First-principles data

| formula | case | method | remark | stable charge with the Fermi level at the VBM of amorphous InGaZn4O7 [e] | stable charge with the Fermi level at the CBM of amorphous InGaZn4O7 [e] |
|---|---|---|---|---|---|
| N on O's site near the interface of amorphous HfO2 on amorphous InGaZn4O7 | 0.8 Å into the amorphous InGaZn4O7 from interface 2, at a site bonded to 1 Hf + 1 In + 2 Zn | HSE | one site in one model; shallow levels aren't counted; includes a wider rearrangement of the stack; a more oxidized form may be more stable | 5 | -1 |